Simulation summary

We ran MACE-MPA-0 (machine-learned potential) on Pb2In2O5 (lead indium oxide) in P4/mmm and found that its lowest optical phonon at the zone centre (negative if imaginary) is -174.0 cm⁻¹.